| crystal | case | method | remark | result |
|---|---|---|---|---|
| a-InGaZnO4 obtained at a quenching rate of 3 K ps⁻¹ | O atom (bonded to 1 In and 3 Zn; to 1 In and 4 Zn without the defect; 2.75 Å from the defect) at an O vacancy holding one H (charge -1; as H on metal; the missing O was bonded to 2 In and 1 Zn; nearest metals In at 1.8 Å, In at 1.9 Å, Zn at 2.2 Å, Ga at 3.3 Å and Zn at 3.5 Å) | LAK on r²SCAN geometries | such values missed their lab check; a learned potential made the glass; it may ionize in a larger cell; metals trap two of the electrons, and in HSE06 such forms are almost never as stable as charge +1 | oxygen-17 quadrupolar coupling C_Q 2.00 MHz |
| amorphous Ga-Zn oxide (Ga:Zn = 1:5) | O atom (bonded to 1 Ga and 3 Zn; 3.39 Å from the defect) at interstitial H (charge -1; as a hydroxyl; nearest metals Zn at 2.2 Å, Zn at 2.3 Å, Zn at 2.3 Å, Zn at 2.4 Å and Zn at 2.5 Å) | LAK on r²SCAN geometries | such values missed their lab check; a learned potential made the glass; it may ionize in a larger cell; metals trap two of the electrons, and in HSE06 such forms are almost never as stable as charge +1 | oxygen-17 quadrupolar coupling C_Q 1.42 MHz |
| Ga-Zn-O in the amorphous phase (Ga:Zn at. ratio 2:1) | O atom (bonded to 1 Ga and 3 Zn; 2.84 Å from the defect) at an O vacancy with one H 3.5 Å away (charge -1; as H on metal; the missing O was bonded to 2 Ga and 1 Zn; the metals nearest to the vacant site are Ga at 1.3 Å, Ga at 1.8 Å, Zn at 2.1 Å, Ga at 3.2 Å and Ga at 3.5 Å) | DFT (r2SCAN) | such values missed their lab check; a learned potential made the glass; metals trap two of the electrons | oxygen-17 quadrupolar coupling C_Q 2.13 MHz; η (EFG) 0.73 |
| In-Zn-O in the amorphous phase (In:Zn at. ratio 1:1) | O atom (bonded to 4 Zn; 3.64 Å from the defect) at interstitial H (charge +1; as a hydroxyl; nearest metals Zn at 2.5 Å, Zn at 2.5 Å, In at 2.6 Å, Zn at 2.9 Å and Zn at 2.9 Å) | DFT (r2SCAN) | such values missed their lab check; a learned potential made the glass | oxygen-17 quadrupolar coupling C_Q 2.27 MHz; η (EFG) 0.82 |
| amorphous In-Ga oxide (In:Ga = 1:5) | O atom (bonded to 1 In and 2 Ga at 1.86 to 2.17 Å), defect-free, quenched sample 8 | DFT (r2SCAN) | such values missed their lab check; a learned potential made the glass | oxygen-17 quadrupolar coupling C_Q 4.40 MHz; η (EFG) 0.62 |
| Ga-Zn-O in the amorphous phase (Ga:Zn at. ratio 1:2) | O atom (bonded to 1 Ga and 3 Zn; 3.32 Å from the defect) at interstitial H (charge -1; as H on metal; nearest metals Ga at 1.6 Å, Ga at 2.4 Å, Zn at 3.0 Å, Zn at 3.2 Å and Zn at 3.3 Å) | HSE06 on r²SCAN geometries | such values missed their lab check; a learned potential made the glass; usually not the lowest form at this charge; includes a lasting rearrangement of the glass | oxygen-17 quadrupolar coupling C_Q -3.05 MHz |
| amorphous Ga-Zn oxide (Ga:Zn = 5:1) | O atom (bonded to 2 Ga and 1 Zn; 2.58 Å from the defect) at an O vacancy holding two H (charge 0; as two H on metals; the missing O was bonded to 3 Ga; nearest metals Ga at 1.7 Å, Ga at 1.9 Å, Ga at 2.1 Å, Zn at 2.9 Å and Ga at 3.0 Å) | DFT (r2SCAN) | such values missed their lab check; a learned potential made the glass | oxygen-17 quadrupolar coupling C_Q 4.67 MHz; η (EFG) 0.29 |
| amorphous InGaZnO_x (In/Ga/Zn molar ratio 5/1/6) | O atom (bonded to 1 In and 3 Zn; 3.84 Å from the defect) at an O vacancy (charge 0; the missing O was bonded to 1 In, 1 Ga and 2 Zn; nearest metals Ga at 1.4 Å, Zn at 1.6 Å, Zn at 1.7 Å, In at 2.7 Å and Zn at 3.3 Å) | DFT (r2SCAN) | such values missed their lab check; a learned potential made the glass | oxygen-17 quadrupolar coupling C_Q 1.99 MHz; η (EFG) 0.87 |